Calculated properties

1. pyrochlore Cd$_{2}$Ta$_{2}$O$_{7}$, vanadium replacing cadmium: the study of a defect in HSE06 (with r2SCAN's lattice and size correction) deepest defect transition level measured from the nearer of the VBM and CBM (HSE06) 1.81 eV
2. orthorhombic Ir$_{3}$Al (space group Imm2): r2SCAN formation energy from the elements -0.4 eV/atom
3. SrMnN2 (space group P21/c): r2SCAN maximum local moment m$_{max}$ 1.90 μ_B, magnetization 0.00 T, energy by which FM order is favored over the best competing order -102 meV per magnetic atom
4. orthorhombic U$_{2}$O$_{5}$ (space group Pbam): r2SCAN maximum local moment m$_{max}$ 0.89 μ_B, magnetization 0.00 T, energy by which FM order is favored over the best competing order -12 meV per magnetic atom